Simulation summary

Ta2O5 [Cmmm], (010) surface, 13.0 Å film
functional: DFT-PBEsol
mean nearest-neighbour (NN) spacing: 1.922 Å
film thickness (nucleus to nucleus): 10.97 Å
smallest interatomic separation: 1.871 Å

Hf2VRh [P4/mmm], (110) surface, 9.1 Å film
functional: DFT-PBEsol
mean nearest-neighbour (NN) spacing: 2.644 Å
film thickness (nucleus to nucleus): 6.984 Å
smallest interatomic separation: 2.553 Å

In2SeS [R3m], sheet, 2 layers
functional: PBE+D3(BJ)
mean nearest-neighbour (NN) spacing: 2.599 Å
geometric thickness (center to center of the outermost atoms): 13.46 Å
mean interlayer d-spacing: 8.186 Å

Mg2ZnO3, film, in (001) orientation,, ~9 Å thick ({110} of the parent cubic lattice), outermost Mg replaced by Cu
functional: DFT-PBE
mean nearest-neighbour (NN) spacing: 2.071 Å
geometric thickness (center to center of the outermost atoms): 7.393 Å
shortest interatomic distance between a substituted site and the remainder of the film: 2.089 Å

In4Sn [C2/m], (010) surface, 7.1 Å film
functional: DFT-PBE
mean nearest-neighbour (NN) spacing: 3.231 Å
film thickness (nucleus to nucleus): 5.315 Å
smallest interatomic separation: 3.164 Å

(010)-oriented hafnium titanate surface [Pc], 14.8 Å thick film
functional: DFT-PBEsol
mean nearest-neighbour (NN) spacing: 1.889 Å
film thickness (nucleus to nucleus): 14.26 Å
smallest interatomic separation: 1.768 Å

VMoC [I-4m2], (100) surface, 6.2 Å film
functional: DFT-PBEsol
mean nearest-neighbour (NN) spacing: 2.008 Å
film thickness (nucleus to nucleus): 4.421 Å
smallest interatomic separation: 1.928 Å

(11-20)-oriented Mg2CdZnO4 surface [R-3m], 6.1 Å thick film
functional: DFT-PBEsol
mean nearest-neighbour (NN) spacing: 2.035 Å
film thickness (nucleus to nucleus): 4.811 Å
smallest interatomic separation: 1.980 Å

(001)-oriented scheelite lanthanum niobate surface, 8.6 Å thick film
functional: DFT-PBEsol
mean nearest-neighbour (NN) spacing: 1.951 Å
film thickness (nucleus to nucleus): 7.478 Å
smallest interatomic separation: 1.823 Å

(001)-oriented SrNiO2 surface [Cmcm], 3.7 Å thick film
functional: DFT-PBEsol
mean nearest-neighbour (NN) spacing: 1.967 Å
film thickness (nucleus to nucleus): 2.208 Å
smallest interatomic separation: 1.814 Å

(11-20)-oriented In2GaP3 surface [P3m1], 8.1 Å thick film
functional: DFT-PBEsol
mean nearest-neighbour (NN) spacing: 2.428 Å
film thickness (nucleus to nucleus): 6.791 Å
smallest interatomic separation: 2.321 Å

(11-20)-oriented Ag3In surface [P-6m2], 9.2 Å thick film
functional: DFT-PBE
mean nearest-neighbour (NN) spacing: 2.859 Å
film thickness (nucleus to nucleus): 8.413 Å
smallest interatomic separation: 2.809 Å

LiCl [P63mc], (11-20) surface, 11.8 Å film
functional: DFT-PBE
mean nearest-neighbour (NN) spacing: 2.343 Å
film thickness (nucleus to nucleus): 9.956 Å
smallest interatomic separation: 2.291 Å

TaCu [R-3m], (10-10) surface, 4.0 Å film
functional: DFT-PBE
mean nearest-neighbour (NN) spacing: 2.591 Å
film thickness (nucleus to nucleus): 2.812 Å
smallest interatomic separation: 2.549 Å

Hf3TaSe8 [C2/m], isolated sheet, number of layers: 1
functional: PBE+D3(BJ)
mean nearest-neighbour (NN) spacing: 2.639 Å
geometric thickness (center to center of the outermost atoms): 3.233 Å
unit-cell edge length a: 3.650 Å
cell parameter along the b axis: 12.66 Å

SnGeSeTe [Pmc21], isolated sheet, number of layers: 1
functional: rev-vdW-DF2
mean nearest-neighbour (NN) spacing: 2.720 Å
geometric thickness (center to center of the outermost atoms): 2.777 Å
unit-cell edge length a: 4.205 Å
cell parameter along the b axis: 4.656 Å

(110)-oriented Ta2W2Mo surface [I4mm], 6.8 Å thick film
functional: DFT-PBE
mean nearest-neighbour (NN) spacing: 2.711 Å
film thickness (nucleus to nucleus): 4.511 Å
smallest interatomic separation: 2.638 Å

antimony telluride [R-3m], isolated sheet, 2-layer-thick film
functional: PBE+D3(BJ)
mean nearest-neighbour (NN) spacing: 3.021 Å
geometric thickness (center to center of the outermost atoms): 17.36 Å
mean interlayer d-spacing: 9.999 Å

SbScSe2Te [R3m], sheet, 2 layers
functional: PBE+D3(BJ)
mean nearest-neighbour (NN) spacing: 2.803 Å
geometric thickness (center to center of the outermost atoms): 16.40 Å
mean interlayer d-spacing: 9.625 Å

(11-20)-oriented AlBN2 surface [P3m1], 7.2 Å thick film
functional: DFT-PBE
mean nearest-neighbour (NN) spacing: 1.597 Å
film thickness (nucleus to nucleus): 6.012 Å
smallest interatomic separation: 1.438 Å

(110)-oriented tetragonal silver indium selenide surface, 12.9 Å thick film
functional: DFT (r2SCAN)
mean nearest-neighbour (NN) spacing: 2.583 Å
film thickness (nucleus to nucleus): 11.87 Å
smallest interatomic separation: 2.494 Å

(10-10)-oriented YAgSi surface [P-62m], 18.0 Å thick film
functional: DFT-PBEsol
mean nearest-neighbour (NN) spacing: 2.732 Å
film thickness (nucleus to nucleus): 16.93 Å
smallest interatomic separation: 2.624 Å

(100)-oriented TaMo surface [Cmmm], 8.0 Å thick film
functional: DFT-PBEsol
mean nearest-neighbour (NN) spacing: 2.651 Å
film thickness (nucleus to nucleus): 6.236 Å
smallest interatomic separation: 2.593 Å

(11-20)-oriented GePbCSn surface [P3m1], 4.0 Å thick film
functional: DFT-PBEsol
mean nearest-neighbour (NN) spacing: 2.231 Å
film thickness (nucleus to nucleus): 3.265 Å
smallest interatomic separation: 2.071 Å